Computed values

1. ScZr4Zn5 [P4/mmm, tetragonal], neutral Zn-on-Zr antisite (site 2 of 2), pure-element reservoirs, 40-atom supercell: r²SCAN+SOC (remark: doubtful: it includes the strain energy of another functional's geometry) defect formation energy 0.73 eV
2. Mg6ZnAl [P3m1, trigonal], neutral Mg-on-Zn antisite, pure-element reservoirs, 72-atom supercell: r2SCAN meta-GGA defect formation energy 0.28 eV